Calculated properties

* IrCuAl4 (I422, #97), neutral Ir monovacancy, 24-atom cell, from the pure elements: PET-OMat-S (machine-learned potential) E_f 2.6 eV
* Pb2HfTiO6 (I4mm, #107), neutral interstitial H atom, 30-atom cell, from the pure elements: SevenNet-0 (machine-learned potential) E_f 0.5 eV